Computed values

Compound, Space group, Case, Method, Result
CrAu5, "Cmmm, No. 65", uniaxial strain ε = -3.6% along [010], r2SCAN meta-GGA, magnetic moment 0.73 μ_B/atom
ordered InBr0.8I0.2, "C2/m, No. 12", applied [001]–[010] shear of +1.2%, WC, strain energy 0.241 meV atom⁻¹; shear stress component 0.183 GPa